Compound, Space group, System, Functional, Remark, Result
W_2 supported on non-terminated Si(100) with a p(2×2) buckled-dimer structure, -, "best structure from the search, no reaction with the substrate", rev-vdW-DF2, the same calculation in r2SCAN+rVV10 missed its lab check; may include a change of the surface itself; rests on an intact structure that is metastable against reacting with the surface, island binding energy per atom with respect to well-separated adatoms (> 0 if bound) 0.45 eV; energy required to detach a single atom from the cluster onto the bare surface as an isolated adatom 0.91 eV; excess energy per atom relative to the bulk metal 2.37 eV; energy released per atom on forming the adsorbed cluster from free gas-phase atoms (positive if exothermic) 6.36 eV
bare TiN(100) slab, -, "reaction Ru(dmbd)(CO)3 → Ru(dmbd)(CO)2* + CO* (Ru(dmbd)(CO)3 = tricarbonyl(2,3-dimethylbutadiene)ruthenium) at a full inhibitor layer of ethanol (bound by EtOH → C2H5O* + ½ H2; 6.7 per nm²), less one molecule per cell,, 1.78 nm² slab cell, gas phase at 10 Pa", transition-state theory on rev-vdW-DF2//r2SCAN+rVV10, not checked against measurements; its electronic state is in doubt; with estimated vibrations, "Arrhenius activation energy referenced to the adsorbed state at 250 °C 2.06 eV; log10 k_fwd (k_fwd in s⁻¹, adsorbed reactant) at 250 °C -8.1; log10 of forward reaction events per site per second at 250 °C, disregarding the reverse reaction -18.5"
α-quartz silicon dioxide, -, "carbon dopant on an oxygen site, overall spin moment 2 μB when the defect charge is 0, 1 μB when it is -1", DFT (r2SCAN), this method missed its lab check, (0/−1) level relative to the valence band maximum 4.22 eV; (0/−1) level's depth below the conduction band minimum 2.39 eV
gallium(III) nitride, -, "silicon dopant on a nitrogen site, charge 0, spin 1/2, about C1 symmetry, nucleus: Ga with 3 N at 1.91 to 1.93 Å and 1 Si at 2.31 Å, 2.31 Å from the atom with the most spin", r2SCAN on HSE06 geometries, the isotropic part lacks core polarization; in a test radical the isotropic part was over 25% off the all-electron value, A_iso(⁶⁹Ga) 158 MHz; axial hyperfine coupling constant b of ⁶⁹Ga (with A∥ = a + 2b) 62.8 MHz
"AlN(10-10), with one NH2 on each top Al and one H on each top N", -, "band of the scissor of NH2 bonded to Al (one mode per cell) at the reacting site after the step N-H* + SiMe3(NMe2) → N-SiMe3* + HNMe2, 0.9 nm² cell", r2SCAN+rVV10, not checked against measurements; the product may have lower forms, IIR per cell (E ⊥ surface) 6.1 km/mol
tetragonal tantalum arsenide, I41md, "suspended (112)-oriented film, 1.12 nm in thickness,, 10 at. layers, dissimilar faces, top Ta-term., T = 300 K, I ∥ [1-10], atomic-sphere-projected", DFT (r2SCAN), "magnetic here, unlike the bulk, perhaps spuriously; functionals differ widely on its moments; very sensitive to the Fermi level", "layer-resolved ballistic conductance fraction (layer 7 from the top, Ta plane) 12.3 %; layer-resolved ballistic conductance fraction (layer 8 from the top, As plane) 2.1 %; layer-resolved ballistic conductance fraction (layer 9 from the top, Ta plane) 23.4 %; layer-resolved ballistic conductance fraction (layer 10 from the top, As plane) 2.0 %"
Si3N4/Al0.25Ga0.75N (polar faces), -, Si atom (bonded to 4 N at 1.65 to 1.85 Å; 5.1 Å into the amorphous Si3N4 from the interface at the metal face (0001) of Al0.25Ga0.75N) in a stack, hybrid DFT (HSE06), one small model of the interface, ground-state IAO charge of Si 1.47 e
clean molybdenum (110) surface, -, "reaction MoO2Br2 → MoOBr2* + O*, slab cell with a surface area of 1.12 nm²", r2SCAN+rVV10, this method missed its lab check on barriers; a higher saddle may lie on the way; a structure isn't fully relaxed; an unconfirmed saddle; the adsorbed molecule has a nearly broken bond, Ea from the adsorbed state 0.09 eV
Si_Rh at the Σ3 (112)[1-10] STGB in CsCl-type RhAl, -, "on the most open Rh site of the GB, 1 solute/0.87 nm²", DFT (r2SCAN), not checked against measurements, E_seg vs. substitutional solute in bulk RhAl (E_seg < 0: segregation favored) -0.57 eV
gas-phase reaction AlHBr2 → AlBr2 + H, -, -, a collision-limit estimate on r2SCAN-D4//PBE0-D3(BJ), not checked against measurements, common logarithm of an upper bound on the high-pressure-limit rate constant in s⁻¹ at 200 °C -19.5; common logarithm of an upper bound on the high-pressure-limit rate constant in s⁻¹ at 300 °C -13.2; common logarithm of an upper bound on the high-pressure-limit rate constant in s⁻¹ at 400 °C -8.7
gas-phase reaction TiCl3(NEtMe) → TiCl3(NHMe) + C2H4, -, -, PBE0-D3(BJ), not checked against measurements, ΔH_rxn at 298 K 105.4 kJ mol⁻¹; reaction entropy at 298 K and 1 bar 166 J/(mol K)
gaseous Si(SiMe3)Cl3⁻, -, "doublet, anion of: trichloro(trimethylsilyl)silane", ωB97X-D3(BJ), -, ZPE correction 3.162 eV
a-InGaZnO4 (cooling rate 270 K/ps), -, "O vacancy (charge +1; the missing O was bonded to 3 In and 1 Ga; nearest metals In at 1.5 Å, In at 2.1 Å, In at 2.4 Å, Ga at 2.8 Å and In at 3.6 Å)", HSE06 on r2SCAN geometries, not checked against measurements; a learned potential made the glass; this form is never the stable one in HSE06, "rms EPR linewidth ΔB_rms (whole pattern, In, Ga and H hyperfine structure) 247.7 mT; standard deviation of the full EPR spectrum due to In, Ga and H hyperfine splittings excluding the largest-contributing nucleus 122.2 mT; spin participation ratio (as a fraction of a cell of about 170 atoms) 0.042"
"wz-AlN:Ca,Hf with 8.33% Ca and 8.33% Hf as percentages of all cation sites", -, "(0001) growth plane, 0% biaxial strain, disorder represented by a single quasi-random Al40Ca4Hf4N48 supercell", DFT-PBEsol, not checked against measurements, "low-frequency dielectric constant for E ⊥ c, clamped cell 9.27; c-axis static dielectric constant, strain-clamped 11.74"
gas-phase cleavage of the parent ion SnBr2I⁺ into the fragment ion SnBr2⁺ and atomic I, -, -, ωB97M-V//ωB97X-D3(BJ), not checked against measurements, dissociation energy at 0 K 2.21 eV
"Cu(111) slab, initially bare, with H surface coverage of 6.1 atoms per square nanometre", -, "removal of one surface atom as Cu(g), A = 0.66 nm² per surface cell", rev-vdW-DF2//r2SCAN+rVV10, not checked against measurements; an upper bound, "removal energy at the easiest site found, with any ligands taken from the surface 4.38 eV"
amorphous Ta2O5 with 4.7 OH per nm², -, "reaction [C6H6N]* + HfCl4 → Cl* + [C6H6N]HfCl3 at a full inhibitor layer of aniline (bound by aniline + OH* → C6H6N* + H2O; 3.9 per nm²), less one molecule per cell,, 1.27 nm² cell", rev-vdW-DF2//r2SCAN+rVV10, not checked against measurements; in the adsorbed product the ligand only bridges to the surface; one patch of a glass that a learned potential made; the slab has a lower form, ΔE_rxn (separated reactants → adsorbed products) -0.66 eV
amorphous indium gallium zinc oxide (In:Ga:Zn = 2:1:2 in atomic ratio) with interstitial hydrogen, -, "realization no. 4 of the 161-atom cell, electron chemical potential at the CBM, atomic reference ½H2", HISS, a learned potential made the glass; not checked against measurements, "lowest formation energy over sites at charge -1, considering only hydride configurations at -1 0.49 eV"
gaseous Zr(NH2)3(NMe2), -, name: triamido(dimethylamido)zirconium, ωB97M-V without VV10//ωB97X-D3(BJ), -, dipole moment 0.39 D
the asymmetric 83° grain boundary (1 0 -1)/(-3 3 -2) in C11b WSi2, -, -, LAK + Landauer transport, "the same calculation in r2SCAN missed its lab check on pure metals' clean boundaries; sensitive to the cell, as the crystal has few channels", AR 31.5 fΩ m²; average reflection probability R for electrons incident from the (1 0 -1) grain 81.6 %; average reflection probability R for electrons incident from the (-3 3 -2) grain 80.9 %; specific Landauer conductance (per unit area) 0.02578 ×10¹⁵ S/m²
free pair of neutral gallium and cesium atoms, -, "zero of energy at infinitely separated atoms, lowest electronic state obtained", scalar-relativistic ωB97M-V, not checked against measurements, energy relative to the separated atoms at R = 0.7 Å 810.2 eV; energy relative to the separated atoms at R = 0.8 Å 491.4 eV; energy relative to the separated atoms at R = 0.9 Å 302.0 eV; energy relative to the separated atoms at R = 1 Å 191.8 eV; energy relative to the separated atoms at R = 1.1 Å 126.5 eV; energy relative to the separated atoms at R = 1.2 Å 85.87 eV
gas-phase dissociative ionization e⁻ + WCl5(OEt) → WCl5 + OEt⁺ (rearranged) + 2 e⁻, -, -, B2GP-PLYP-D3(BJ)//ωB97X-D3(BJ), not checked against measurements, reaction threshold energy from thermochemistry at 0 K 9.41 eV
dissociative attachment process e + MoH(CO) → H⁻ + Mo(CO) in the gas phase, -, -, r2SCAN-D4//ωB97X-D3(BJ), not checked against measurements, reaction threshold energy from thermochemistry at 0 K 2.02 eV
amorphous Ga2O3, -, "O atom (bonded to 3 Ga at 1.85 to 1.95 Å), defect-free, quenched sample 2", DFT (r2SCAN), such values missed their lab check; a learned potential made the glass, ¹⁷O quadrupole coupling C_Q (eQV_zz/h) 4.45 MHz; ηQ 0.70
cluster of 3 Au atoms on a 4H-SiC(0001) surface whose top-layer Si atoms are each terminated by a single H, -, "lowest-energy configuration found, surface reaction allowed", DFT-PBEsol, "the same calculation in r2SCAN+rVV10 missed its lab check; it reacts with the surface, and a lower structure may well be missing", island binding energy per atom with respect to well-separated adatoms (> 0 if bound) 1.05 eV; excess energy per atom relative to the bulk metal 1.38 eV; energy released per atom on forming the adsorbed cluster from free gas-phase atoms (positive if exothermic) 2.35 eV
amorphous HfO2 with 6.7 OH/nm², -, "reaction MoO2Cl2 → MoO2Cl* + Cl* at a full inhibitor layer of 3-hexyne (bound by hexyne + H* → C6H11*; 2.5 per nm²), 1.19 nm² slab cell, gas phase at 10 Pa", transition-state theory on optB88-vdW//r2SCAN+rVV10, "not checked against measurements; from a constrained structure, not a true saddle; one patch of a glass that a learned potential made; the product can fall back, so it assumes a further step that takes 1 s; the true top may be higher; with estimated vibrations", "log10 of the site-normalised net rate (s⁻¹) at 250 °C, parallel reactions not considered -7.7; log10 of the site-normalised net rate (s⁻¹) at 400 °C, parallel reactions not considered -9.1; log10 of the site-normalised net rate (s⁻¹) at 550 °C, parallel reactions not considered -9.9"
β-silicon nitride, P63/m, "gallium dopant on a silicon site, ground-state structure at each charge state q", hybrid DFT (HSE06), the supercell may bias an open shell's anisotropy; not checked against measurements, "defect level E(0/-1) − Ev, hydrostatic strain with ΔV/V₀ = -1.5% 0.637 eV; defect level E(0/-1) − Ev, hydrostatic strain with ΔV/V₀ = +1.5% 0.646 eV; thermodynamic transition level ε(0/-1) relative to the valence band maximum under -2% biaxial strain in the (001) plane 0.517 eV; thermodynamic transition level ε(0/-1) relative to the valence band maximum under +2% biaxial strain in the (001) plane 0.788 eV; ε(0/-1) − E_VBM for the lowest-energy orientation under [100] uniaxial stress at -1% strain 0.630 eV; ε(0/-1) − E_VBM for the lowest-energy orientation under [100] uniaxial stress at +1% strain 0.664 eV"
wz-ZnO with a cation-site Ca concentration of 8.33%, -, "(0001) film, biaxial strain ε = +3%, one Zn44Ca4O48 quasirandom cell, no domain walls", DFT (r2SCAN), not checked against measurements, elastic constant C11 188 GPa; elastic constant C12 109 GPa; elastic constant C13 98 GPa; elastic constant C33 139 GPa; elastic constant C44 45 GPa
bare TiSi2 (C54) (001), -, "reaction Hf(NMe2)4 → C8H23HfN4* + H* (by C-H scission; Hf(NMe2)4 = tetrakis(dimethylamido)hafnium) at a full inhibitor layer of butanal (bound by butanal → C4H7O* + H*; 3.8 per nm²), less one molecule per cell,, slab cell with a surface area of 1.57 nm²", rev-vdW-DF2//r2SCAN+rVV10, "not checked against measurements; a product has no bond to the surface, and might desorb; the inhibitors move aside, over an unknown barrier; the slab has a lower form", ΔE_rxn (separated reactants → adsorbed products) 0.19 eV
near-interface Si vacancy in SiO2/Si(110), -, "8.6 Å into the Si from interface 1, at a site bonded to 4 Si", hybrid DFT (HSE06), one site in one model; this method missed its lab check, "unrelaxed charge transition level (+1 → 0, initial-state geometry) with respect to the valence band top of Si 0.30 eV; Franck-Condon shift in the final state of the +1 → 0 charge transition 0.22 eV; unrelaxed charge transition level (0 → +1, initial-state geometry) with respect to the valence band top of Si -0.30 eV; Franck-Condon shift in the final state of the 0 → +1 charge transition 0.38 eV; ΔQ (+1/0) 8.9 amu^½ Å"
gaseous OiPr, -, name: isopropoxyl radical, PBE0-D3(BJ)//ωB97X-D3(BJ), this method's mean absolute error is over its lab check's limit, adiabatic electron affinity Eea 1.63 eV
the aqueous equilibrium [NbO(OH)(H2O)4]²⁺ ⇌ [NbO(OH)2(H2O)3]⁺ + H⁺, -, -, DLPNO-CCSD(T)/CBS//B3LYP-D4 plus ωB97M-V/SMD solvation with no outer waters and a literature proton hydration energy, the same calculation in ωB97M-V/SMD missed its lab check; the method's mean absolute error on like measurements is 4.4 log units, acid dissociation constant (pKa) at 25 °C -7.2